Cu2CdO4 [Fd-3m]; r2SCAN+rVV10; formation energy -0.8 eV/atom
Ti3Rh [P4/mmm]; DFT (PBE); formation energy -0.4 eV/atom
Sc2Ni3Si6 [Cmmm]; DFT (PBE); formation energy -0.7 eV/atom
Zr6CoBi2 [P-62m]; DFT (r2SCAN); formation energy -0.4 eV/atom
ScCrS3 [R-3]; r2SCAN+rVV10; formation energy -1.6 eV/atom
Ta3Ni2RuSi3 [Amm2]; DFT (PBE); formation energy -0.6 eV/atom
Ni5SnSiP3 [Cmc21]; DFT (r2SCAN); formation energy -0.4 eV/atom
Mn5F12 [P-1]; DFT (r2SCAN); formation energy -2.9 eV/atom
MnO(OH)·2H2O [P21]; r2SCAN+rVV10; formation energy -1.3 eV/atom
Ba2Mn2GeAs3 [Pm]; DFT (r2SCAN); formation energy -0.9 eV/atom
MnPt6In [Fm-3m]; DFT (r2SCAN); formation energy -0.5 eV/atom
LiVBr3 [R32]; r2SCAN+rVV10; formation energy -1.4 eV/atom